DFT results

compound  symmetry  case  method  remark  result
ZrTi4VN6  #1  neutral vanadium antisite on the titanium site (site 2 of 4), 36-site supercell, all Δμ = 0 relative to the elemental phases  vdW-DF-cx  doubtful: it includes the strain energy of another functional's geometry  defect formation enthalpy ΔHf 1.6 eV
VMo3  #225  -  PET-OMat-S (machine-learned potential)  -  VRH shear modulus G 92.31 GPa; VRH-averaged elastic modulus E 245.1 GPa; C11 407.4 GPa; C12 151.3 GPa; C44 73.99 GPa; Poisson's ratio (Hill) 0.327
CdZnGe2O6  #15  -  SevenNet-0 (machine-learned potential)  without LO-TO splitting  ω_max(Γ) 817 cm^-1
TaV5Rh2  #115  -  DFT (r2SCAN)  -  a 4.800 angstrom; lattice constant c 4.868 angstrom
Ti5GeSi2  Fmmm  neutral N interstitial, 32-atom cell, from the pure elements  r2SCAN+SOC  doubtful: it includes the strain energy of another functional's geometry  defect formation enthalpy ΔHf -1.3 eV
MgZrTiO5  Cmc21  Sc substituting for Ti, 1 in 6  r2SCAN+D3(BJ)-ATM  -  computed largest eigenvalue gap in the neighborhood of the Fermi level 2.913 eV; computed HOMO-LUMO energy gap ΔEHL 0.778 eV
NiCu2  #164  (0001)-oriented surface, t_film = 12.2 Å  WC  -  average DOS within approximately ±0.2 eV of the Fermi level 0.614 states/eV per atom
As2PS6  P-31m  -  HSE06+D3(BJ)  -  average DOS within approximately ±0.4 eV of the Fermi level 0.211 states/eV per atom
FeNi6  #139  -  MACE-MPA-0 (machine-learned potential)  without LO-TO splitting  ω_max(Γ) 267 cm^-1
SrPb2F6  #71  -  DFT (r2SCAN)  -  formation enthalpy -3.1 eV atom⁻¹
LaCN2F  P21/m  -  DFT (r2SCAN)  -  a 5.396 angstrom; unit-cell edge length b 3.978 angstrom; lattice constant c 6.470 angstrom; ρ 4.893 g cm⁻³; average nearest-neighbor distance 1.703 angstrom; angle between the a and c axes of the conventional cell 104.7 deg
BaZrIr  P4/nmm  (100) surface, 7.0 Å film  r2SCAN+SOC  -  E_vac − EF 2.8 eV